First-principles data

When a complex of a Sn dopant on a Ga site and a vacancy on the O sublattice in β-gallia is calculated with HSE06 hybrid DFT (remark: Sn_Ga–v_O(+3) is lower with its parts further apart), the transition level above valence band (+3/+1) is 1.92 eV and the transition level below conduction band (+3/+1) is 2.28 eV. When the 197Au Mössbauer effect in tetragonal Zr4AuAs [P4/mcc, no. 124] is calculated with r2SCAN meta-GGA, the quadrupole splitting (Au) is 1.23 mm/s, the field gradient Vzz (Au) is 11.6 ×10²¹ V/m² and the field gradient's asymmetry (Au) is 0.00. When 3R-lithium titanium disulfide is calculated with r2SCAN + spin-orbit coupling, the magnetic anisotropy constant is -0.033 MJ/m³ and the magnetic anisotropy energy is -0.014 meV per magnetic atom. We ran r2SCAN+rVV10 shifted to the HSE06 gap on trigonal KNaBiCl6 [P312, no. 149] and found that its theoretical onset above band gap is 0.07 eV, its onset of direct absorption at 10 per μm is 0.94 eV, its direct absorption at 589 nm is 7.8 per μm and its efficiency of an ideal solar cell 0.5 μm thick by direct absorption is 15.0 %. We ran HSE06 + spin-orbit coupling on orthorhombic Ca3LaP2N [Immm, no. 71] and found that its undoped Seebeck coefficient with scattering by density of states (900 K) is -588 μV/K. We ran r2SCAN meta-GGA on monoclinic NiRu2Pt8 [C2/m, no. 12] and found that its field gradient Vzz (Ru) is -0.39 ×10²¹ V/m². When the 193Ir Mössbauer effect in tetragonal CaScIr [P4/nmm, no. 129] is calculated with r2SCAN meta-GGA, the quadrupole splitting (Ir) is 0.36 mm/s, the field gradient Vzz (Ir) is 2.32 ×10²¹ V/m² and the field gradient's asymmetry (Ir) is 0.00. We ran r2SCAN meta-GGA on cubic BaSrMgWO6 [F-43m, no. 216] (at 300 K) and found that its frequency below which heat is carried in 100 nm grains (50%) is 135 cm-1 and its frequency below which heat is carried in 100 nm grains (90%) is 379 cm-1. We ran r2SCAN meta-GGA on tetragonal PtCuAl4 [P4/mmm, no. 123] and found that its field gradient Vzz (Pt) is -4.03 ×10²¹ V/m² and its field gradient's asymmetry (Pt) is 0.00. When monoclinic La8RuAu2 [C2/m, no. 12] is calculated with r2SCAN meta-GGA, the quadrupole coupling size (Au) is 216 MHz and the highest NQR line (Au) is 108 MHz. When TiPdPtZn [I-4m2] is calculated with r2SCAN meta-GGA, the quadrupole coupling size (Pd) is 22.3 MHz, the highest NQR line (Pd) is 6.70 MHz, the field gradient Vzz (Pt) is -8.34 ×10²¹ V/m² and the field gradient's asymmetry (Pt) is 0.00. When tetragonal MnPt5Bi [P4/mmm, no. 123] is calculated with r2SCAN + spin-orbit coupling, the orbital moments (spins along c, Mn) is 0.029 μB and the orbital moments (spins along a, Mn) is 0.020 μB. We ran DD-RSH-CAM on a vacancy on the Sb sublattice in monoclinic K3Cd2SbO6 [C2/m, no. 12] and found that its transition level below conduction band (-4/-5) is 0.48 eV. When Ni3Pd3Pt2 [Immm] is calculated with r2SCAN + spin-orbit coupling, the orbital moments (spins along c, Pt) is 0.081 μB. When the 193Ir Mössbauer effect in monoclinic Ba6IrIn2 [P2_1/c, no. 14] is calculated with r2SCAN meta-GGA, the quadrupole splitting (Ir) is -0.50 mm/s, the field gradient Vzz (Ir) is -2.96 ×10²¹ V/m² and the field gradient's asymmetry (Ir) is 0.75. When Pnnm FeSe2(101) on C2/m Al2O3(100) is calculated with r2SCAN+rVV10 with HSE06 band edges, the valence offset (film less substrate) is 2.25 eV and the conduction offset (film less substrate) is -2.84 eV. When a vacancy on the B sublattice in orthorhombic CaMgB14 [Imma, no. 74] (site 8h at 0 0.14 0.38) is calculated with r2SCAN with HSE06 band edges, the transition level below conduction band (0/-1) is 0.42 eV. When BaIrCl6 [C2/c] is calculated with r2SCAN+rVV10, the sizes of spin moments (with spin-orbit coupling, Ir) is 0.09 μB. When Sc3IrIn3Sn2 [P-62m] is calculated with r2SCAN meta-GGA, the quadrupole coupling size (Ir) is 89.3 MHz and the highest NQR line (Ir) is 44.6 MHz. We ran r2SCAN meta-GGA on the 189Os Mössbauer effect in rhombohedral Sc6OsO12 [R-3, no. 148] and found that its quadrupole coupling (Os) is 11.98 mm/s, its field gradient Vzz (Os) is 16.8 ×10²¹ V/m² and its field gradient's asymmetry (Os) is 0.93. When trigonal HgRu2O6 [P-31m, no. 162] is calculated with r2SCAN meta-GGA, the field gradient Vzz (Hg) is 7.82 ×10²¹ V/m², the field gradient's asymmetry (Hg) is 0.39, the quadrupole coupling size (Hg) is 73.2 MHz and the highest NQR line (Hg) is 37.5 MHz. We ran r2SCAN with HSE06 band edges on P vacancy in Li2Mg2P3O9N [P213] and found that its transition level above valence band (-2/-3) is 4.10 eV. We ran r2SCAN with HSE06 band edges on the B self-interstitial in orthorhombic MgB2C2 [Cmce, no. 64] (in the growth that favours it most) (remark: further charges may be stable) and found that its formation energy with Fermi level in mid gap is 3.28 eV. When a Gd dopant on a Hf site in monoclinic hafnium dioxide (in the growth that favours it most) is calculated with r2SCAN with HSE06 band edges, the formation energy with Fermi level at valence band top (charge +1) is 1.55 eV, the formation energy with Fermi level at valence band top (charge 0) is 2.14 eV and the formation energy with Fermi level at valence band top (charge -1) is 2.87 eV. When a vacancy on the Al sublattice in orthorhombic Ga3Al2P3S3 [Pmm2, no. 25] is calculated with HSE06 hybrid DFT (remark: further charges may be stable), the transition level above valence band (-2/-3) is 2.03 eV and the transition level below conduction band (-2/-3) is 0.64 eV. When tetragonal Pd3Cu4Au [P4/mmm, no. 123] is calculated with r2SCAN meta-GGA, the field gradient Vzz (Au) is -7.06 ×10²¹ V/m², the field gradient's asymmetry (Au) is 0.00, the quadrupole coupling size (Au) is 93.3 MHz and the highest NQR line (Au) is 46.7 MHz. When a complex of a F dopant on an O site and a P dopant on a Ge site in hexagonal germanium oxide is calculated with HSE06 hybrid DFT (remark: F_O–P_Ge(0) has rearranged away from the named sites), the binding energy (positive if they attract) (F_O(-1) + P_Ge(+1) → F_O–P_Ge(0)) is 0.52 eV. When MnGa2SbO8 [Cmmm] is calculated with HSE06 hybrid DFT, the sizes of the largest moments within atomic spheres (Mn) is 2.71 μB and the sizes of the largest moments within atomic spheres (O) is 0.71 μB. We ran r2SCAN+rVV10 with HSE06 band edges on MgGeAs2(110) on La2Si2O7(001) and found that its valence offset (film less substrate) is 3.23 eV and its conduction offset (film less substrate) is -2.20 eV. When monoclinic PbAu3O6 [C2/m, no. 12] is calculated with r2SCAN meta-GGA, the theoretical band gap is 0.0 eV. When tetragonal Fr2CoCl5 [I4mm, no. 107] is calculated with r2SCAN+U+rVV10 shifted to the HSE06 gap, the theoretical onset above band gap is 0.30 eV, the onset of direct absorption at 10 per μm is 2.01 eV, the direct absorption at 589 nm is 14 per μm and the efficiency of an ideal solar cell 0.5 μm thick by direct absorption is 17.3 %. We ran r2SCAN with HSE06 band edges on a TiSi2 contact on InGaAs2(110) (remark: this method failed a lab check: a barrier's change between two contacts on one III–V crystal; this method failed a lab check: a barrier's change between two nitrides or other such compounds on Si or Ge) and found that its electron barrier is -0.14 eV and its hole barrier is 0.66 eV.